[optB88-vdW//rev-vdW-DF2] reaction HCOOH* → HCO* + OH* on Rh(111) precovered with 1.9 (MeCp) per nm², simulation cell of 1.57 nm² in the surface plane (remark: not checked against measurements): reaction energy (each species adsorbed separately) = -0.19 eV
[DD-PBE0 on HSE06 geometries] m-zirconium(IV) oxide, Nb-Sr pair (Nb_Zr–Sr_Zr), charge 0, spin 1/2, about C1 symmetry, nucleus: Zr with 7 O at 2.04 to 2.32 Å, 3.91 Å from the atom with the most spin (remark: this charge is never the stable one): net spin on the atom (in its Voronoi cell) = 0.006 electrons
[HISS] c-elemental silicon, In-Zn pair (In_Si–Zn_Si), spin state with total moment 1 μB for defect charge 0 and 0 μB for defect charge -1 (remark: such barriers missed their lab check, and real ones can be far lower): classical capture barrier from the configuration-coordinate curves (electron capture at charge 0) = 1.39 eV, Marcus capture barrier (electron capture at charge 0) = 2.31 eV, Marcus capture barrier (hole capture at charge -1) = 0.12 eV
[rev-vdW-DF2] (110) face of bare tantalum, ordered monolayer of the phosphonic acid C6H6F9O3P (R-PO(OH)2 → RPO3H* + ½ H2, R = 1H,1H,2H,2H-perfluorohexyl), 2.61 molecules/nm², 1 per cell (remark: this kind of calculation missed its lab check; such tilts were far too large): tilt of the tails from the surface normal = 55 degrees